{"compound": "tetragonal Sn5As4P", "space_group": "#139", "method": "MACE-MPA-0 (machine-learned potential)", "cell volume per atom [Å³/atom]": 23.4}
{"compound": "tetragonal AgSnBi", "space_group": "#107", "method": "DFT (PBEsol)", "cell volume per atom [Å³/atom]": 24.4}
{"compound": "rhombohedral Al2PAs", "space_group": "#166", "method": "r2SCAN meta-GGA", "cell volume per atom [Å³/atom]": 17.1}
{"compound": "tetragonal VPtGa", "space_group": "#107", "method": "r2SCAN meta-GGA", "cell volume per atom [Å³/atom]": 14.1}